{"formula": "Ni₂Si", "sg": "Pnma", "case": "migration of the Cl interstitial, highest saddle point for 1D diffusion parallel to [010], Cl adjacent to 6 Ni and 3 Si, host Si moved off lattice positions", "xc": "r2SCAN meta-GGA", "d_min(Cl-Ni) [Å]": 2.05, "d_min(Cl-Si) [Å]": 2.07, "off-centre distance of chlorine from the closest ideal silicon site (vacated) [Å]": 1.23, "site-to-site distance d for the Cl jump [Å]": 1.85}